r²SCAN predicts that Ba$_8$RhPdAu$_2$ (space group P2/m, monoclinic) has a Ba 5p PDOS per atom integrated over occupied states of 6.0, an occupied Ba 5p band center relative to the Fermi level of -14.35 eV, a Rh 4d PDOS per atom integrated over occupied states of 9.1, an occupied Rh 4d band center relative to the Fermi level of -1.80 eV, a Pd 4d PDOS per atom integrated over occupied states of 9.7 and an occupied Pd 4d band center relative to the Fermi level of -2.88 eV.

r2SCAN+rVV10 predicts that RbNaMg$_2$As$_2$ (space group P4mm, tetragonal) has a basal-plane hole effective mass of 0.54 mₑ and a hole eff. mass (c direction) of 12 mₑ.

r2SCAN shifted to the HSE06 gap predicts that Ba2Nb2O7 (space group Cmc21) has a refractive index for 589 nm light polarised parallel to the a-axis of 2.13, a RI at 589 nm (along b) of 2.10 and a refractive index along the c axis at 589 nm of 2.16.

r2SCAN+U gives orthorhombic yttrium chromite a shear modulus μ of 106 GPa, a modulus of elasticity of 272 GPa, a ν of 0.28, a ρ of 5.73 g/cm³, a K of 206 GPa and a universal anisotropy of 0.13. Measurements on it find a density of 5.746 g/cm³ (perovskite, from unit-cell volume) and a bulk modulus of 208 GPa (GdFeO3-type perovskite, isothermal, from high-pressure compression).

r2SCAN+rVV10 predicts that CsLaMgSe₃ (space group Cmcm) has a formation energy from the elements of -1.9 eV atom⁻¹.

r2SCAN+U gives CaCu(SeO$_3$)$_2$ (calcium copper selenite) (space group C2/c, monoclinic) a ⟨V$_{Bader}$⟩(Ca) of 12.2 Å³, a ⟨V$_{Bader}$⟩(Cu) of 10.9 Å³, a ⟨V$_{Bader}$⟩(Se) of 14.5 Å³ and a ⟨V$_{Bader}$⟩(O) of 14.9 Å³.

r²SCAN predicts that tetragonal LaPt$_2$Ge$_2$ has a formation energy from the elements of -1.0 eV atom⁻¹.

r2SCAN+U gives rhombohedral perovskite lanthanum cobalt oxide a La 5d PDOS per atom integrated over occupied states of 1.1, an occupied La 5d band center relative to the valence band maximum of -2.72 eV, a La 4f PDOS per atom integrated over occupied states of 0.2, an occupied La 4f band center relative to the valence band maximum of -1.80 eV, a Co 3d PDOS per atom integrated over occupied states of 7.0 and an occupied Co 3d band center relative to the valence band maximum of -2.74 eV.